In5Te [Cmmm, no. 65] by r2SCAN -> In 5s partial density of states at the Fermi level per eV per In atom 0.085, In 5p partial density of states at the Fermi level per eV per In atom 0.28, Te 5s partial density of states at the Fermi level per eV per Te atom 0.050, Te 5p partial density of states at the Fermi level per eV per Te atom 0.24
MnNi6Zr [P4/mmm, no. 123] by r2SCAN -> magnetization 0.71 T, spin polarisation P(EF) -53 %
Ca4GaSn3 [Pmm2, no. 25] by r2SCAN -> R at λ = 450 nm 47 %, R at λ = 550 nm 47 %, R at λ = 633 nm 42 %, R at λ = 650 nm 42 %
Cl5Cs2IrO [Cmcm, no. 63] by r2SCAN+rVV10 shifted to the HSE06 gap -> refractive index for 589 nm light polarised parallel to the a-axis 1.93, n (E ∥ b, λ = 589 nm) 2.03, n (E ∥ c, λ = 589 nm) 1.94